Computed values

With HSE06 on r2SCAN+rVV10 geometries, we obtain for a 6-layer stack of WS₂ in AbA BcB AbA BcB CaC BcB stacking (stacking listed bottom to top, anions in uppercase) (remark: not checked against measurements) a layer-projected weight of the conduction band minimum (CBM) on layer 5 from the bottom of 0.00 % and a layer-projected weight of the conduction band minimum (CBM) on layer 6 from the bottom of 0.00 %.